compound, space group, system, theory, volume [Å³/atom]
scandium tantalate, No. 30, -, MACE-MPA-0+D3(BJ) (machine-learned potential), 12
Co1 Ni5, No. 123, +0.8% uniaxial strain parallel to [110], r²SCAN, 11
Al3GaN2PAs, Cm, -, r²SCAN, 15
indium monoselenide, No. 58, -, HSE06, 28